DFT results

Ni6Au11Ge7(001) surface (P2_1), slab: large
functional: RPBE
carbon adsorption energy calculated with the RPBE functional: 3.87 eV

SmIrIn(0001) surface (P6_3mc)
functional: RPBE
carbon adsorption energy calculated with the RPBE functional: 2.50 eV

BiPtSe(100) surface (P2_13)
functional: RPBE
carbon adsorption energy calculated with the RPBE functional: 4.12 eV
RPBE-calculated adsorption energy E_ads for CH3: 0.84 eV
relative adsorption energy Ead(C) − Ead(CH3) at the RPBE level: 3.27 eV

Cr3Nb9S16(0001) surface (P-3m1)
functional: RPBE
carbon adsorption energy calculated with the RPBE functional: 3.35 eV

Ir3Pt19Cu2Si12(113) surface (P-42m)
functional: RPBE
carbon adsorption energy calculated with the RPBE functional: 3.04 eV

YRh4B4(001) surface (P4_2/nmc)
functional: RPBE
carbon adsorption energy calculated with the RPBE functional: 2.02 eV

orthorhombic Sr2Ge(001) surface
functional: RPBE
carbon adsorption energy calculated with the RPBE functional: 3.19 eV

Pd2GaSn3 (R-3m), (0001) surface, slab: large
functional: RPBE
carbon adsorption energy calculated with the RPBE functional: 4.69 eV
RPBE-calculated adsorption energy E_ads for CH3: 0.93 eV
relative adsorption energy Ead(C) − Ead(CH3) at the RPBE level: 3.76 eV

CsCl-type RhGa(110) surface
functional: RPBE
carbon adsorption energy calculated with the RPBE functional: 3.38 eV
RPBE-calculated adsorption energy E_ads for CH3: 1.04 eV
relative adsorption energy Ead(C) − Ead(CH3) at the RPBE level: 2.34 eV

LuPtSn(111) surface (F-43m)
functional: RPBE
carbon adsorption energy calculated with the RPBE functional: 3.54 eV
RPBE-calculated adsorption energy E_ads for CH3: 0.44 eV
relative adsorption energy Ead(C) − Ead(CH3) at the RPBE level: 3.10 eV

Sc2CoGe6(001) surface (Cmce)
functional: RPBE
carbon adsorption energy calculated with the RPBE functional: 3.98 eV
RPBE-calculated adsorption energy E_ads for CH3: 0.57 eV
relative adsorption energy Ead(C) − Ead(CH3) at the RPBE level: 3.41 eV

D019 Fe3Sn (P63/mmc), (10-10) surface
functional: RPBE
carbon adsorption energy calculated with the RPBE functional: 1.75 eV
oxygen adsorption energy calculated with the RPBE functional: -0.02 eV
RPBE adsorption energy of C relative to that of O: 1.77 eV

Ni2CuZn(112) surface (P4/mmm), slab: large
functional: RPBE
carbon adsorption energy calculated with the RPBE functional: 1.74 eV
oxygen adsorption energy calculated with the RPBE functional: 0.06 eV
RPBE adsorption energy of C relative to that of O: 1.68 eV

Heusler ScPd2Sn(110) surface (Fm-3m)
functional: RPBE
carbon adsorption energy calculated with the RPBE functional: 2.57 eV
RPBE-calculated adsorption energy E_ads for CH3: 0.85 eV
relative adsorption energy Ead(C) − Ead(CH3) at the RPBE level: 1.72 eV

WRe2Ga3Si3(001) surface (Pmmn)
functional: RPBE
carbon adsorption energy calculated with the RPBE functional: 1.93 eV
oxygen adsorption energy calculated with the RPBE functional: -0.11 eV
RPBE adsorption energy of C relative to that of O: 2.04 eV

YbNiGe(101) surface (Pnma)
functional: RPBE
carbon adsorption energy calculated with the RPBE functional: 2.45 eV

MgB2C2 (Pnnm), (100) surface
functional: RPBE
carbon adsorption energy calculated with the RPBE functional: 3.99 eV

Pd13Te3(110) surface (Fd-3m)
functional: RPBE
carbon adsorption energy calculated with the RPBE functional: 2.04 eV

SnIr2TeS2 (P21), (001) surface
functional: RPBE
carbon adsorption energy calculated with the RPBE functional: 3.37 eV

Zn12ScHfTi4O7N11(010) surface (Pc)
functional: RPBE
carbon adsorption energy calculated with the RPBE functional: 3.87 eV

Pd3Sn2Ge(010) surface (P2_1/c)
functional: RPBE
carbon adsorption energy calculated with the RPBE functional: 3.81 eV
RPBE-calculated adsorption energy E_ads for CH3: 0.51 eV
relative adsorption energy Ead(C) − Ead(CH3) at the RPBE level: 3.31 eV

Pt4BeZn3(104) surface (P4/mmm), slab: large
functional: RPBE
carbon adsorption energy calculated with the RPBE functional: 3.08 eV
oxygen adsorption energy calculated with the RPBE functional: -0.17 eV
RPBE adsorption energy of C relative to that of O: 3.25 eV

LuIr4B4(100) surface (I4_1/acd)
functional: RPBE
carbon adsorption energy calculated with the RPBE functional: 2.36 eV

Co2Ni8Ge(112) surface (C2/m)
functional: RPBE
carbon adsorption energy calculated with the RPBE functional: 2.20 eV

TiFe40Zn7(001) surface (Cm)
functional: RPBE
carbon adsorption energy calculated with the RPBE functional: 3.19 eV
oxygen adsorption energy calculated with the RPBE functional: -0.77 eV
RPBE adsorption energy of C relative to that of O: 3.96 eV

Nb2PtSe6(0001) surface (P-3m1)
functional: RPBE
carbon adsorption energy calculated with the RPBE functional: 3.38 eV
RPBE-calculated adsorption energy E_ads for CH3: 1.07 eV
relative adsorption energy Ead(C) − Ead(CH3) at the RPBE level: 2.31 eV

Ca6NiCu5As6 (P-62m)
functional: RPBE
carbon adsorption energy calculated with the RPBE functional: 3.08 eV

CoGa2Al(010) surface (Cmmm)
functional: RPBE
carbon adsorption energy calculated with the RPBE functional: 3.46 eV
RPBE-calculated adsorption energy E_ads for CH3: 0.39 eV
relative adsorption energy Ead(C) − Ead(CH3) at the RPBE level: 3.07 eV

Mg2Fe3Ni9P7(12-31) surface (P-6)
functional: RPBE
carbon adsorption energy calculated with the RPBE functional: 2.14 eV
oxygen adsorption energy calculated with the RPBE functional: -0.27 eV
RPBE adsorption energy of C relative to that of O: 2.40 eV

MnNi3 (I4/mmm), (112) surface, slab: large
functional: RPBE
carbon adsorption energy calculated with the RPBE functional: 2.34 eV
oxygen adsorption energy calculated with the RPBE functional: -0.13 eV
RPBE adsorption energy of C relative to that of O: 2.47 eV

Ni3Sn (P63/mmc), (0001) surface
functional: RPBE
carbon adsorption energy calculated with the RPBE functional: 2.51 eV
oxygen adsorption energy calculated with the RPBE functional: 0.71 eV
RPBE adsorption energy of C relative to that of O: 1.80 eV

Pt4Zn11Al (I4/mmm), (111) surface, slab: large
functional: RPBE
remark: relaxed again to a volume 8% larger than its try's
carbon adsorption energy calculated with the RPBE functional: 3.58 eV
oxygen adsorption energy calculated with the RPBE functional: -0.21 eV
RPBE adsorption energy of C relative to that of O: 3.80 eV